r²SCAN+SOC run on Ag3Mg (P63/mmc), (0001) surface, 4.7 Å slab finished: density of states within about 0.2 eV of the Fermi level = 0.338 states/eV per atom
PBEsol run on CaScHf2N4 (Imma), (110) surface, 9.1 Å film finished: density of states within about 0.2 eV of the Fermi level = 0.143 states/eV per atom
r²SCAN+D4 run on Ag2Cu7 (Immm), (001) surface, 12.5 Å film (remark: doubtful) finished: density of states within about 0.2 eV of the Fermi level = 0.332 states/eV per atom
HSE06 run on CuNiZr2 (P21/m), (001) surface, 5.9 Å slab finished: density of states within about 0.2 eV of the Fermi level = 0.715 states/eV per atom
r²SCAN run on InAuCa (Pnma), (100) surface, 3.6 Å slab (remark: doubtful) finished: density of states within about 0.2 eV of the Fermi level = 0.548 states/eV per atom
SCAN+rVV10 run on Cu2GeSeTe2 (Imm2) finished: density of states within about 0.2 eV of the Fermi level = 0.225 states/eV per atom
r²SCAN run on PtRh3 (P63/mmc), (0001) surface, 8.8 Å slab finished: density of states within about 0.2 eV of the Fermi level = 2.037 states/eV per atom
HISS run on SnInZn2Ba (P4/nmm), (100) surface, 9.3 Å slab (remark: doubtful) finished: density of states within about 0.2 eV of the Fermi level = 0.316 states/eV per atom
WC run on Ag2Pd5Sc (I4/mmm) (remark: doubtful) finished: density of states within about 0.2 eV of the Fermi level = 0.536 states/eV per atom
r²SCAN run on Ag4ZnIn2 (C2/m), (100) surface, 5.8 Å film (remark: doubtful) finished: density of states within about 0.2 eV of the Fermi level = 0.394 states/eV per atom
r²SCAN run on Al7Ag (R-3m), (11-20) surface, 7.2 Å slab finished: density of states within about 0.2 eV of the Fermi level = 0.354 states/eV per atom
HSEsol run on Sn2BaGe2 (I4/mmm) finished: density of states within about 0.2 eV of the Fermi level = 0.349 states/eV per atom
r²SCAN+SOC run on metallic lithium, (0001) thin film, thickness of about 15 Å, with substitution of the outermost Li by Mn finished: density of states within about 0.2 eV of the Fermi level = 0.547 states/eV per atom, largest spin moment on one atom = 4.236 μB, largest orbital moment on one atom, in size = 0.005 μB
r²SCAN+SOC run on Cu3Ag4 (C2/m), (110) surface, 10.9 Å slab finished: density of states within about 0.2 eV of the Fermi level = 0.284 states/eV per atom
r²SCAN run on GaCuIrV (F-43m), (110) surface, 6.3 Å slab finished: density of states within about 0.2 eV of the Fermi level = 0.805 states/eV per atom
vdW-DF-cx run on RhFe2Zr3 (P4/mmm) finished: density of states within about 0.2 eV of the Fermi level = 0.639 states/eV per atom, spin polarisation near the Fermi level = 44.58 %, largest spin moment on one atom = 0.834 μB